Simulation summary

compound & space group & system & method & remark & result \\
\hline
wurtzite-type ZnO(10-10), clean surface & - & etch step *OH + *OH → *O + H2O(g) (H2O forming from OH and a neighbouring OH; once the site has reacted with 2 HCl), in-plane supercell area: 1.34 nm2 & ωB97M-V//r2SCAN+rVV10 & not checked against measurements; a better way to the gas may need less & product desorption energy 1.17 eV \\
amorphous In-Ga-O with In:Ga = 1:1 & - & Ga atom (bonded to 4 O; 3.57 Å from the defect) at an O vacancy (charge +2; the missing O was bonded to 2 In and 1 Ga; nearest metals In at 2.1 Å, In at 2.7 Å, Ga at 3.0 Å, Ga at 3.1 Å and Ga at 3.2 Å) & HSE06 on r2SCAN geometries & such values missed their lab check; a learned potential made the glass; includes a lasting rearrangement of the glass & C_Q (e²qQ/h) of ⁷¹Ga -17.3 MHz \\
hexagonal gallium monoarsenide (GaAs) & P63mc, #186 & slip by 1/3[-1-123] on the (11-22) plane, interplanar spacing 1.28 Å at the slip plane & r2SCAN & - & magnitude of the slip displacement vector 7.705 Å \\
gaseous NiCl2(py) & - & py: pyridine & PBE0-D3(BJ) & - & r(Ni-Cl) between the central atom and the ligand 2.134 Å; r(Ni-N) between the central atom and the ligand 2.004 Å; intrinsic atomic orbital charge on the central Ni 1.17 e; Bader charge of the central Ni atom 1.11 e \\
RuSi & Pm-3m & in tension along [100], other stresses relaxed & r2SCAN & - & lowest phonon frequency at 7.5% tensile strain (small-supercell wavevectors, translational modes excluded, negative if imaginary) 1.67 THz \\
monoclinic hafnium(IV) oxide & - & hydrogen atom occupying an oxygen lattice site (H_O), 3-fold O site, q = +1, no phonon-carrier scattering, isotropic average & r2SCAN + T-matrix and Boltzmann transport & this method missed its lab check on dopants that give free carriers; the defect's scattering is probably a little low; the host's anharmonic force constants fit less well than usual & k_L (300 K, defect conc. 1e17 cm⁻³) 13.0 W/(m·K); 300 K lattice thermal conductivity at a defect density of 1E18 cm-3 13.0 W/(m·K); lattice thermal conductivity (LTC) with 1 × 10^19 defects/cm^3 at room temperature 12.9 W/(m·K); κ_L at room temperature with 1 × 10²⁰ defects/cm³ 12.0 W/(m·K); κ_ph (T = 300 K, n_def = 1 × 10²¹ cm⁻³) 8.32 W/(m·K) \\
NiAl(110) slab with Al/Ni termination and a NH adsorbate layer & - & periodic surface cell of 0.94 square nanometres & rev-vdW-DF2 & the surface itself rearranges & work function at a coverage of 10.7 per nm² 3.19 eV; layer-averaged Bader charge of the adsorbates at a surface density of 10.7 nm⁻² -1.42 e; work function at a coverage of 12.8 per nm² 3.09 eV; layer-averaged Bader charge of the adsorbates at a surface density of 12.8 nm⁻² -1.35 e \\
bare (0001) face of beta-Si3N4 & - & C atom (in C2H3O; bonded to O and C, and to N of the surface) of reacted acetic acid (split into C2H3O (on N and Si) and OH (on Si)), surface concentration Γ = 0.67 nm⁻² & HSE06 ΔSCF on r2SCAN+rVV10 geometries & its lab check passed, but had no case like this; the surface is metastable, as it has a lower form; other products may be lower; less sure, as electrons probably drifted into a level that the hole pulls down & C 1s binding energy (referenced to the vacuum level of the adsorbate-free surface, calibrated to one measured line) 294.45 eV \\